Q: What does RPBE on r2SCAN geometries give for the I2-type BSF on (0001) in Re (No. 194) (3% out-of-plane tensile strain, with work against the resulting constant stress counted in the energy) (remark: not checked against measurements)?
A: The fault energy per unit area is 170 mJ/m².

Q: What does PBEsol ΔSCF on r2SCAN+rVV10 geometries give for a Hf atom (in C9H24HfN3; bonded to 3 N, and to 2 N of the surface) of the adsorbed product of the step N-H* + Hf(NEtMe)4 → N-Hf(NEtMe)3* + HNEtMe on α-cristobalite-type SiO₂(101) with a surface NH₂ concentration of 4.9 × 10¹⁸ m⁻² (coverage = 0.61/nm2) (remark: its lab check passed, but had no case like this; one of several forms of this termination; the surface is metastable, as it has a lower form; its calibration, in a metal, may not carry over; the product may have lower forms; less sure for a transition metal in a compound)?
A: The Hf 4f7/2 core-electron binding energy (CEBE) from the adsorbate-free substrate's vacuum level on a scale anchored to one measured line is 19.32 eV.

Task: estimate the r2SCAN on HSE06 geometries result for the C self-interstitial in C (No. 227) (charge +1, spin 1/2, about D2 symmetry, nucleus: C with 4 C at 1.51 to 1.55 Å, 2.19 Å from the atom with the most spin, mean of 4 alike).
Answer: spin density integrated over the atom's Voronoi cell 0.002 electrons

Q: What does scalar-relativistic r2SCAN give for a free pair of neutral manganese and tin atoms (sign convention: + for a positive Sn end, state: lowest found)?
A: The dipole moment at a separation of 2.2 Å is -2.27 D and the dipole moment at a separation of 2.4 Å is -2.48 D.

Task: estimate the r2SCAN+rVV10 result for a 6-atom Ru cluster on bare IrO2(110) (lowest form found, unreacted with the surface) (remark: this method missed its lab check; may include a change of the surface itself; the thin slab distorts).
Answer: binding energy per atom relative to isolated adatoms (positive = bound) 1.11 eV and single-atom removal energy, referenced to an isolated adatom on the surface 1.17 eV

Task: estimate the B2GP-PLYP-D3(BJ)//ωB97X-D3(BJ) result for the gas-phase dissociative electron attachment e⁻ + VCl → V + Cl⁻ (remark: not checked against measurements; a ground state's spin is unsure).
Answer: thermodynamic energy threshold E_thr at 0 K 0.67 eV

Q: What does RPBE-D3//r2SCAN+rVV10 give for HfCp2Me2 adsorbed on β-Si3N4(0001) with 6.0 F and 6.0 NH per nm² (coverage 0.67 per nm², reacted: split into HfC11H13F (with F from the surface, unbound) and CH3 (on Si), 1 Hf-C bond opened) (remark: not checked against measurements; other products may be lower)?
A: The reactive chemisorption energy, gas-phase reference (negative = exothermic) is -1.47 eV.

Q: What does r2SCAN-D4/SMD//B3LYP-D4 with no outer waters give for the aqueous conversion of [MoO3(C2H4NO2)(H2O)]⁻ (distorted octahedral, singlet, ligand bound by 1 amine N and 1 carboxyl O) to [MoO2(C2H4NO2)(OH)2]⁻ (octahedral, singlet, ligand bound by 1 amine N and 1 carboxyl O) (balanced by liquid water; ligand, in any protonation state: glycinate) (remark: not checked against measurements)?
A: The ΔG° at 25 °C is 6.4 kJ mol⁻¹.

Q: What does r2SCAN+rVV10 give for a surface O atom (bonded to 2 Hf, and to C of the adsorbate; level with the adsorbate-free surface's top heavy atom) beside intact adsorbed acetic acid on clean m-HfO₂(1̄11) (coverage = 0.76/nm2) (remark: at best metastable, as a reacted form is lower)?
A: The smallest bond length d(O–Hf) is 2.10 Å, the distance from O to its farthest bonded Hf neighbor is 2.21 Å and the O–C(ads) bond length is 1.40 Å.

Task: estimate the r²SCAN result for an O atom (bonded to 2 Ga and 1 Zn; 3.66 Å from the defect) at interstitial H (charge +1; as a hydroxyl; nearest metals Zn at 2.5 Å, Zn at 2.5 Å, In at 2.7 Å, Ga at 3.0 Å and Ga at 3.0 Å) in non-crystalline InGaZnO₄ formed by cooling at 270 kelvin per picosecond (remark: such values missed their lab check; a learned potential made the glass).
Answer: ¹⁷O quadrupolar coupling constant C_Q 5.12 MHz and asymmetry parameter η of the electric field gradient tensor 0.78

Q: What does r²SCAN give for a Ga atom (neighbours O at 1.85, 1.88, 1.89 and 2.05 Å; nearest metal Ga at 2.71 Å; 1.48 Å from the defect) at an O vacancy (charge +1; the missing O was bonded to 3 Ga; nearest metals Ga at 1.5 Å, Ga at 1.9 Å, Ga at 2.1 Å, Ga at 3.2 Å and Ga at 3.5 Å) in a-InGaO (In:Ga = 1:5) (remark: not checked against measurements; a learned potential made the glass; this method's Ga and In couplings were 30 to 70% too small in two measured radicals; the isotropic part lacks core polarization; this form is never the stable one in HSE06)?
A: The isotropic component of the ⁶⁹Ga hyperfine coupling tensor is 356 MHz, the smallest-magnitude principal value of the ⁶⁹Ga hyperfine tensor is 332 MHz, the ⁶⁹Ga hyperfine coupling A_yy (intermediate-magnitude principal value) is 336 MHz and the largest-magnitude principal component of the gallium-69 hyperfine interaction is 399 MHz.

Q: What does rev-vdW-DF2 give for N,N'-di-tert-butylacetamidine adsorbed on bare Cu(111) (adsorbed as the whole molecule, 0.67 per square nanometre) (remark: the same calculation in r2SCAN+rVV10 missed its lab check)?
A: The adsorption energy (negative if bound) is -0.76 eV.

Q: What does r2SCAN+rVV10 give for the band of the bend of GeH bonded to three Ge (4 modes per cell) at the reacting site after the step Ge-H* + MoO2Cl2 → Ge-MoO2Cl* + HCl on H/Ge(100)-(2×1) at 1 ML coverage (one H on each dimerized Ge) (simulation cell of 1.3 nm²) (remark: the product may have lower forms)?
A: The harmonic frequency ω of the band's lowest-frequency mode is 547 cm^-1 and the harmonic wavenumber of the highest mode in the band is 571 cm^-1.

Task: estimate the ωB97M-V//ωB97X-D3(BJ) result for the reaction GaF₂Br(g) + e⁻ → GaF₂⁺(g) + Br⁻(g) + e⁻ (remark: not checked against measurements).
Answer: thermodynamic energy threshold E_thr at 0 K 9.49 eV

Q: What does r2SCAN on r2SCAN+rVV10 geometries give for a surface Mo atom (bonded to H and 10 Mo; level with the adsorbate-free surface's top heavy atom; one of 4 alike) beside reacted C2H4 (split into C2H2 (on Mo) and 2 × H (on Mo)) on clean Mo(110) (coverage = 0.89/nm2) (remark: other products may be lower)?
A: The Q_Bader of Mo (ground state) is 0.11 e and the Mo Bader charge (core-hole state, incl. hole charge) is -0.32 e.

Q: What does PBEsol ΔSCF on r2SCAN+rVV10 geometries give for an S atom (in SH, which has no bond to the surface; bonded to H; accepting 5 H bonds from N) of reacted H2S (split into SH (with no bond to the surface) and H (on N)) on AlN(101̄0) with one NH₂ adsorbed at each top-layer Al site and one H at each top-layer N site (coverage = 1.08/nm2) (remark: not checked against measurements; other products may be lower)?
A: The S 2p3/2 core-level shift with respect to S bound to 2 H atoms in gaseous H₂S is -5.29 eV.

Task: estimate the RPBE on rescaled rev-vdW-DF2 geometries result for inward migration of atomic oxygen at the (100) surface of rhodium (weakest-bound of 6 O adatoms per supercell (10.4 atoms/nm²), from its preferred subsurface site in the top 2.15 Å to its preferred site 2.15 to 4.3 Å below the surface, others still adsorbed) (remark: not checked against measurements; the layer reconstructs the surface, and other reconstructions may be lower).
Answer: ZPE-uncorrected overall barrier 2.31 eV

Q: What does DD-r2SCAN give for Hg on Ga's site in wurtzite GaN (P63mc) (net spin 1 μB at charge 0 and 0 μB at charge -1)?
A: The (0/-) defect level above the top of the valence band is 0.96 eV and the (0/-) defect level below the bottom of the conduction band is 2.73 eV.
Experimentally, GaN (wurtzite, P63mc) has a defect level above the valence band of 0.41 eV (for Hg, acceptor, Ga site).

Q: What does optB88-vdW//rev-vdW-DF2 give for the elementary step Mo(NH₂)Cl₅* → Mo(NH₂)Cl₄* + Cl* on β-Mo₂N(001) (Mo/N termination) (remark: the same calculation in rev-vdW-DF2 missed its lab check)?
A: The activation barrier relative to the adsorbed reactant is 0.23 eV.

Task: estimate the HSE06 on r2SCAN geometries result for a Ga atom (neighbours O at 1.86, 1.86 and 1.89 Å; nearest metal Ga at 3.08 Å; 1.73 Å from the defect) with the most spin in its sphere at an O vacancy (charge +1; the missing O was bonded to 1 In, 1 Ga and 1 Zn; nearest metals Ga at 1.7 Å, Zn at 2.0 Å, In at 2.5 Å, Ga at 3.1 Å and In at 3.5 Å) in In-Ga-Zn oxide (amorphous, 1:3:2 metal atomic ratio) (remark: not checked against measurements; a learned potential made the glass; this method's Ga and In couplings were 30 to 70% too small in two measured radicals; the isotropic part lacks core polarization; this form is never the stable one in HSE06).
Answer: isotropic component of the ⁶⁹Ga hyperfine coupling tensor 1533 MHz, smallest-magnitude principal value of the ⁶⁹Ga hyperfine tensor 1469 MHz, ⁶⁹Ga hyperfine coupling A_yy (intermediate-magnitude principal value) 1471 MHz and largest-magnitude principal component of the gallium-69 hyperfine interaction 1659 MHz

Task: estimate the DD-RSH-CAM result for Mo on Al's site in α-Al2O3 (R-3c).
Answer: zero-phonon line energy E_ZPL for capture of an electron by the defect with charge +1 5.57 eV, lattice relaxation energy for electron capture by the +1 charge state 1.18 eV, average phonon energy for electron capture in charge state +1 100 meV, lower bound on the HR factor for electron capture at charge +1 11.8, classical energy barrier to non-radiative electron capture by the defect in charge state +1 4.06 eV and free-to-bound emission peak (radiative electron capture, initial q = +1) 4.38 eV

Task: estimate the DFT-LDA result for polar orthorhombic (Pca21) Hf₀.₅Zr₀.₅O₂ with Ba on 6.25% of the cation sites and compensating vacancies on 3.12% of the O sites ((111)-oriented film, ε = -2% (biaxial), one Hf₁₅Zr₁₅Ba₂O₆₂ special quasirandom structure, monodomain, x1 along the long cell axis, x3 along P referenced to fluorite) (remark: not checked against measurements).
Answer: elastic stiffness constant C11 401 GPa, elastic stiffness constant C22 325 GPa, elastic stiffness constant C33 312 GPa, elastic stiffness constant C23 102 GPa, elastic stiffness constant C13 129 GPa and elastic stiffness constant C12 162 GPa

Q: What does r2SCAN+rVV10 give for the ligand transfer F* + Sn(acac)2 → acac* + SnF(acac), which hands acac to a top La atom (originally bonded to 9 F) on (0001) LaF₃ surface (cell area 1.33 nm²) (remark: the saddle covers only a later part of the step)?
A: The lower bound for the TS imaginary mode (magnitude) is 49 cm^-1.

Task: estimate the detailed balance with unit sticking on optB88-vdW//rev-vdW-DF2 result for SiF(CH3)3 adsorbed on Ir(111) (remark: the same calculation in rev-vdW-DF2 missed its lab check on binding energies).
Answer: log10 of the desorption rate constant in s⁻¹ at 200 °C 9.9, log10 of the desorption rate constant in s⁻¹ at 300 °C 10.7 and log10 of the desorption rate constant in s⁻¹ at 400 °C 11.3

Q: What does GGA-PBEsol give for polar orthorhombic (Pca21) HfO₂ with Ba on 3.12% of the cation sites and compensating vacancies on 1.56% of the O sites ((001)-oriented film, ε = +2% (biaxial), one Hf₃₁BaO₆₃ special quasirandom structure, monodomain, x1 along the long cell axis, x3 along P referenced to fluorite) (remark: not checked against measurements)?
A: The piezoelectric stress coefficient e33 is -2.05 C/m2, the piezoelectric stress coefficient e31 is -3.11 C/m2, the piezoelectric stress coefficient e32 is -2.04 C/m2, the piezoelectric stress coefficient e15 is -0.65 C/m2 and the piezoelectric stress coefficient e24 is 0.35 C/m2.

Task: estimate the RPBE on rescaled r2SCAN geometries result for cleavage through a sheet of Al on Ru sites in the (0001) plane of Ru (P63/mmc) (3.95 Al per nm² or 1 per 4 primitive cells of the plane, neutral cell, cut between atomic planes 2.13 Å apart) (remark: not checked against measurements; may be of another magnetic state).
Answer: ideal work of separation to form two relaxed surfaces 4.39 J m-2

Q: What does r²SCAN give for Se on As's site in zinc-blende GaAs (F-43m) (charge +1)?
A: The Se displacement from the ideal lattice site is 0.00 Å.

Task: estimate the r²SCAN result for an O atom (bonded to 4 In at 2.14 to 2.32 Å) in In-Ga-Zn oxide (amorphous, 10:1:1 metal atomic ratio) (pristine, quenched model 2) (remark: such values missed their lab check; a learned potential made the glass).
Answer: ¹⁷O quadrupolar coupling constant C_Q 2.40 MHz and asymmetry parameter η of the electric field gradient tensor 0.59

Task: estimate the one-shot HSE06 on r2SCAN+rVV10 orbitals and geometries result for a vacuum-separated ZrO₂ (100) slab containing 8 cation planes and constructed from the tetragonal structure (space group P42/nmc) (Miller indices referred to a 3.6 × 3.6 × 5.2 Å cell, under +1.5% biaxial strain, clean surfaces) (remark: not checked against measurements; it may have no barrier to the lower form; only metastable; the k-mesh can miss a band edge).
Answer: VBM depth below the mean vacuum level of the two faces 6.96 eV, mean electron affinity of the two faces 2.05 eV and calculated band-gap energy (counting any surface states) 4.9 eV

Task: estimate the GGA-PBEsol result for CdGeSr (No. 62) (r²SCAN meta-GGA geometry, axes labelled c, a, b from longest to shortest).
Answer: G/A (ballistic) across (111) 0.0956 ×10¹⁵ S/m²

Task: estimate the scalar-relativistic CCSD(T) result for a free pair of neutral strontium and barium atoms (zero of energy at infinitely separated atoms, lowest electronic state obtained) (remark: not checked against measurements; less sure, as one determinant describes the pair poorly).
Answer: interatomic potential at 2.4 Å 4.075 eV, interatomic potential at 2.6 Å 2.748 eV, interatomic potential at 2.8 Å 2.023 eV, interatomic potential at 3 Å 1.609 eV and interatomic potential at 3.75 Å 0.421 eV

Task: estimate the scalar-relativistic r2SCAN result for a free pair of neutral cobalt and platinum atoms (for the lowest-energy unrestricted determinant found).
Answer: N↑ − N↓ at 1.5 Å separation 3, N↑ − N↓ at 1.6 Å separation 3, N↑ − N↓ at 1.8 Å separation 3 and N↑ − N↓ at 2 Å separation 3